{"formula": "an interstitial O2 molecule in amorphous In-Ga-Zn oxide (In:Ga:Zn = 3:1:1)", "case": "at a site beside a void where it rests at charge 0 as a triplet O2 molecule, with O bonded to no metal, and O bonded to no metal", "xc": "HSE", "remark": "a learned potential made the glass; not checked against measurements, and a related check on crystals missed; one site in one model; includes a lasting rearrangement of the glass", "effective Hubbard correlation energy U of the defect [eV]": -0.04}
{"formula": "O interstitial in low-density amorphous InGaZnO4 (4.75 g/cm³)", "case": "peroxide-type site, coordination in charge state 0: O_a (Ga 1.89 Å, In 2.15 Å), O_b (Zn 2.05 Å, In 2.22 Å)", "xc": "HISS", "remark": "a learned potential made the glass; not checked against measurements, and a related check on crystals missed; a single hole may be bound too weakly; one site in one model; includes a lasting rearrangement of the glass; a lower form of another sort isn't counted", "effective Hubbard correlation energy U of the defect [eV]": -1.40}
{"formula": "O-vacancy defect near the interface of an amorphous Al2O3 film on amorphous InGaZn4O7", "case": "layer: amorphous Al2O3, distance from interface 2: 5.1 Å, bonded atoms: 3 Al", "xc": "r²SCAN", "remark": "one site in one model; a lower structure may be missing; the same calculation in HSE06 missed its lab check", "disproportionation energy U_eff for 2 D^q → D^(q+1) + D^(q−1), q = +1 [eV]": -0.83}
{"formula": "interstitial H near the interface of HfO2/SiO2 on Si(110)", "case": "2.7 Å into the amorphous SiO2 from interface 3, the second interface of SiO2 with HfO2, bonded to 1 O at charge +1, bonded to 2 Hf at charge -1", "xc": "HSE", "remark": "one site in one model; its depth differs with its charge; this method missed its lab check", "disproportionation energy U_eff for 2 D^q → D^(q+1) + D^(q−1), q = 0 [eV]": -4.94}
{"formula": "N_O in amorphous In-Ga-Zn-O (In:Ga:Zn = 1:2:1)", "case": "O site originally coordinated by two Ga at 1.85 and 1.86 Å and one In at 2.22 Å", "xc": "DD-PBE0", "remark": "a learned potential made the glass; not checked against measurements, and a related check on crystals missed; a single hole may be bound too weakly; one site in one model; includes a lasting rearrangement of the glass", "effective Hubbard correlation energy U of the defect [eV]": 0.27}
{"formula": "self-trapped hole center in the peroxide configuration (q = +2) in amorphous In-Ga-Zn oxide (10:1:1 cation ratio)", "case": "on atoms within a few Å of an O site at the VBM, initial O–In bond lengths 2.04, 2.06 and 2.11 Å", "xc": "HISS", "remark": "a learned potential made the glass; not checked against measurements, and a related check on crystals missed; a single hole may be bound too weakly; one site in one model", "effective Hubbard correlation energy U of the defect [eV]": -1.04}
{"formula": "interstitial H near the interface of monoclinic HfO2(001) on amorphous SiO2", "case": "5.6 Å into the monoclinic HfO2 from interface 2, bonded to 1 O at charge +1, bonded to 3 Hf at charge -1", "xc": "TASK", "remark": "one site in one model; the H stays a proton, with its electrons on the stack's own atoms; its depth differs with its charge; the same calculation in HSE06 missed its lab check", "disproportionation energy U_eff for 2 D^q → D^(q+1) + D^(q−1), q = 0 [eV]": -3.28}
{"formula": "extra carbon atom in an interstitial position near the SiO2/SiC(11-20) boundary (4H polytype)", "case": "amorphous SiO2 side of interface 1, depth 2.2 Å, bound to 1 O and 1 Si in the +2 charge state, 1 O and 2 Si in the -2 state", "xc": "TASK", "remark": "one site in one model; includes a wider rearrangement of the stack; not converged with the cell's size; the same calculation in HSE06 missed its lab check", "disproportionation energy U_eff for 2 D^q → D^(q+1) + D^(q−1), q = -1 [eV]": 0.25}
{"formula": "O2_i molecule in a-In-Ga-Zn-O at an In:Ga:Zn atomic ratio of 1:1:4", "case": "void-edge site that at charge 0 holds triplet O2 bound end-on to Zn, O–Zn = 2.48 Å, distal O not bonded to a metal", "xc": "HSE06 (relaxed in HSE06)", "remark": "a learned potential made the glass; not checked against measurements, and a related check on crystals missed; one site in one model", "effective Hubbard correlation energy U of the defect [eV]": 0.19}
{"formula": "near-interface O vacancy in SiO2/Si(110)", "case": "layer: amorphous SiO2, distance from interface 2: 5.5 Å, bonded atoms: 2 Si", "xc": "HISS", "remark": "one site in one model; not converged with the cell's size; the same calculation in HSE06 missed its lab check", "disproportionation energy U_eff for 2 D^q → D^(q+1) + D^(q−1), q = +1 [eV]": -1.04}
{"formula": "interstitial O near the interface of Si4O5N2 on Si(001)", "case": "5.0 Å into the amorphous Si4O5N2 from interface 2, bonded to 1 N + 1 Si at charge 0, bonded to 2 Si at charge -2", "xc": "r²SCAN", "remark": "one site in one model; not converged with the cell's size; its depth differs with its charge; the same calculation in HSE06 missed its lab check", "disproportionation energy U_eff for 2 D^q → D^(q+1) + D^(q−1), q = -1 [eV]": 0.06}
{"formula": "O2_i molecule in a-In-Ga-Zn-O at an In:Ga:Zn atomic ratio of 2:1:3", "case": "next to a void, where at charge 0 it settles as molecular O2 in the triplet state, both O atoms lacking bonds to metal cations", "xc": "HISS", "remark": "a learned potential made the glass; not checked against measurements, and a related check on crystals missed; one site in one model", "effective Hubbard correlation energy U of the defect [eV]": -0.36}
{"formula": "peroxy linkage formed by self-trapped holes (charge state +2) in an amorphous oxide of In and Ga in the atomic ratio 1:1", "case": "in the few-Å vicinity of a VBM O atom, initially threefold coordinated (Ga 1.91 Å, In 2.04 Å, In 2.13 Å)", "xc": "DD-PBE0", "remark": "a learned potential made the glass; not checked against measurements, and a related check on crystals missed; a single hole may be bound too weakly; one site in one model", "effective Hubbard correlation energy U of the defect [eV]": -0.21}
{"formula": "(O2)_i in a-GaZnO (Ga:Zn = 2:1)", "case": "void-edge site that at charge 0 holds triplet O2 bound end-on to Zn, O–Zn = 2.44 Å, distal O not bonded to a metal", "xc": "r²SCAN", "remark": "a learned potential made the glass; not checked against measurements, and a related check on crystals missed; one site in one model", "effective Hubbard correlation energy U of the defect [eV]": 0.11}
{"formula": "interstitial H near the interface of Si0.75Ge0.25 strained to Si(001)", "case": "bonded to 2 Si (charge +1) or 1 Si (charge -1), 4.1 Å into Si from interface 1", "xc": "TASK", "remark": "one site in one model; its depth differs with its charge; the same calculation in HSE06 missed its lab check", "disproportionation energy U_eff for 2 D^q → D^(q+1) + D^(q−1), q = 0 [eV]": -0.14}
{"formula": "substitutional nitrogen impurity (N_O) in an amorphous oxide of In and Zn in the atomic ratio 2:1", "case": "on a fourfold-coordinated O site with In (2.09, 2.22, 2.25 Å) and Zn (2.47 Å) neighbors in the pristine host", "xc": "HSE06 (relaxed in HSE06)", "remark": "a learned potential made the glass; not checked against measurements, and a related check on crystals missed; one site in one model; includes a lasting rearrangement of the glass", "effective Hubbard correlation energy U of the defect [eV]": -2.03}
{"formula": "an O vacancy near the interface of SiO2 on Si0.75Ge0.25(110) strained to Si", "case": "0.6 Å into the amorphous SiO2 from interface 2, at a site bonded to 2 Si", "xc": "r²SCAN", "remark": "one site in one model; not converged with the cell's size; the same calculation in HSE06 missed its lab check", "disproportionation energy U_eff for 2 D^q → D^(q+1) + D^(q−1), q = +1 [eV]": -2.63}
{"formula": "self-trapped hole center in the peroxide configuration (q = +2) in amorphous In-Ga-Zn oxide (3:1:2 cation ratio)", "case": "in the few-Å vicinity of a VBM O atom, initially threefold coordinated (Zn 1.96 Å, In 2.05 Å, In 2.07 Å)", "xc": "HISS", "remark": "a learned potential made the glass; not checked against measurements, and a related check on crystals missed; a single hole may be bound too weakly; one site in one model", "effective Hubbard correlation energy U of the defect [eV]": -0.33}
{"formula": "O2_i molecule in a-In-Ga-Zn-O at an In:Ga:Zn atomic ratio of 1:3:6", "case": "void-edge site that at charge 0 holds triplet O2 bound end-on to Zn, O–Zn = 2.32 Å, distal O not bonded to a metal", "xc": "HSE", "remark": "a learned potential made the glass; not checked against measurements, and a related check on crystals missed; one site in one model; includes a lasting rearrangement of the glass", "effective Hubbard correlation energy U of the defect [eV]": 0.46}
{"formula": "near-interface V_O at the 4H-SiC(0001)/Al2O3 interface", "case": "0.5 Å into the amorphous Al2O3 from interface 2, the C face, (000-1), of 4H-SiC against Al2O3, at a site bonded to 1 Al + 1 C", "xc": "HISS", "remark": "one site in one model; a lower structure may be missing; the same calculation in HSE06 missed its lab check", "disproportionation energy U_eff for 2 D^q → D^(q+1) + D^(q−1), q = +1 [eV]": 0.78}
{"formula": "interstitial O in non-crystalline In-Ga oxide of metal ratio In:Ga = 3:1", "case": "at a site where it rests at charge 0 as a peroxide ion, with O bonded to In at 2.12 Å, In at 2.13 Å, In at 2.63 Å, and O bonded to In at 2.16 Å, In at 2.41 Å, In at 2.54 Å", "xc": "HSE06 (relaxed in HSE06)", "remark": "a learned potential made the glass; not checked against measurements, and a related check on crystals missed; one site in one model", "effective Hubbard correlation energy U of the defect [eV]": -0.97}
{"formula": "an O vacancy near the interface of amorphous HfO2 on amorphous In2O3", "case": "6.5 Å into the amorphous In2O3 from interface 1, at a site bonded to 4 In", "xc": "HISS", "remark": "one site in one model; a charge may be bound only by the small cell; a lower structure may be missing; the same calculation in HSE06 missed its lab check", "disproportionation energy U_eff for 2 D^q → D^(q+1) + D^(q−1), q = +1 [eV]": -0.20}
{"formula": "self-trapped holes (a peroxide at charge +2) in amorphous In-Ga-Zn oxide (In:Ga:Zn = 3:2:1)", "case": "mean over sites at the top of the valence band", "xc": "HSE06 (relaxed in HSE06)", "remark": "a learned potential made the glass; not checked against measurements, and a related check on crystals missed", "effective Hubbard correlation energy U of the defect [eV]": -0.60}
{"formula": "substitutional nitrogen impurity (N_O) in an amorphous oxide of In and Zn in the atomic ratio 1:2", "case": "nearest neighbors of the original O atom: Zn (2.00 Å), In (2.08 Å), Zn (2.09 Å), In (2.09 Å)", "xc": "HSE", "remark": "a learned potential made the glass; not checked against measurements, and a related check on crystals missed; a single hole may be bound too weakly; one site in one model; may include the glass's own relaxation; includes a lasting rearrangement of the glass", "effective Hubbard correlation energy U of the defect [eV]": -0.55}
{"formula": "unsaturated bond on a Ga atom bonded to three N atoms, close to the interface of Si3N4 on the polar faces of GaN", "case": "Si3N4/GaN interface 1, gallium-polar (0001) orientation of the GaN, 0.6 Å into the GaN", "xc": "HSE", "remark": "one site in one model; this method failed its lab check on Si and SiC", "disproportionation energy U_eff for 2 D^q → D^(q+1) + D^(q−1), q = 0 [eV]": 0.55}
{"formula": "(O2)_i in a-GaZnO (Ga:Zn = 1:1)", "case": "void-edge site that at charge 0 holds triplet O2 bound end-on to Zn, O–Zn = 2.46 Å, distal O not bonded to a metal", "xc": "r²SCAN", "remark": "a learned potential made the glass; not checked against measurements, and a related check on crystals missed; one site in one model", "effective Hubbard correlation energy U of the defect [eV]": -0.39}
{"formula": "self-trapped hole center in the peroxide configuration (q = +2) in amorphous In-Ga-Zn oxide (4:1:1 cation ratio)", "case": "on atoms within a few Å of an O site at the VBM, initial O–In bond lengths 2.05, 2.11 and 2.15 Å", "xc": "DD-PBE0", "remark": "a learned potential made the glass; not checked against measurements, and a related check on crystals missed; a single hole may be bound too weakly; one site in one model", "effective Hubbard correlation energy U of the defect [eV]": -0.18}
{"formula": "self-trapped holes (a peroxide at charge +2) in amorphous In2O3", "case": "on atoms within a few Å of an O site at the top of the valence band, originally bonded to In at 2.14 Å, In at 2.21 Å, In at 2.31 Å, In at 2.31 Å", "xc": "r²SCAN", "remark": "a learned potential made the glass; not checked against measurements, and a related check on crystals missed; a single hole may be bound too weakly; one site in one model; the holes would rather be in the valence band", "effective Hubbard correlation energy U of the defect [eV]": 0.12}
{"formula": "O interstitial near the amorphous HfO2/amorphous In3GaZn2O8 interface", "case": "distance to interface 1 = 5.9 Å, in a-HfO2, local coordination 2 Hf + 1 O at q = +2, 3 Hf at q = -2", "xc": "r²SCAN", "remark": "one site in one model; includes a wider rearrangement of the stack; the defect moves or rebonds away from this site; not converged with the cell's size; the same calculation in HSE06 missed its lab check", "disproportionation energy U_eff for 2 D^q → D^(q+1) + D^(q−1), q = +1 [eV]": -3.16, "disproportionation energy U_eff for 2 D^q → D^(q+1) + D^(q−1), q = -1 [eV]": -0.41}
{"formula": "O vacancy in the near-interface region of amorphous HfO2 on a single WSe2 layer", "case": "layer: amorphous HfO2, distance from interface 2: 4.2 Å, bonded atoms: 3 Hf", "xc": "r2SCAN+rVV10", "remark": "one site in one model; a nearby site is lower; a lower state of another sort isn't counted; not converged with the cell's size; a lower structure may be missing; the same calculation in HSE06 missed its lab check", "disproportionation energy U_eff for 2 D^q → D^(q+1) + D^(q−1), q = +1 [eV]": -0.52}
{"formula": "O-vacancy defect near the interface of an amorphous Al2O3 film on amorphous InGaZnO4", "case": "2.4 Å from interface 1 in a-InGaZnO4, coordinated by 2 Ga and 1 Zn", "xc": "HISS", "remark": "one site in one model; a nearby site is lower; a lower state of another sort isn't counted; not converged with the cell's size; a lower structure may be missing; the same calculation in HSE06 missed its lab check", "disproportionation energy U_eff for 2 D^q → D^(q+1) + D^(q−1), q = +1 [eV]": -0.65}
{"formula": "peroxy linkage formed by self-trapped holes (charge state +2) in an amorphous oxide of In and Zn in the atomic ratio 1:5", "case": "residing within a few Å of oxygen at the upper edge of the valence band, initially 1.93, 1.94, 1.97 and 2.49 Å from its bonded zinc atoms", "xc": "HISS", "remark": "a learned potential made the glass; not checked against measurements, and a related check on crystals missed; a single hole may be bound too weakly; one site in one model", "effective Hubbard correlation energy U of the defect [eV]": -1.37}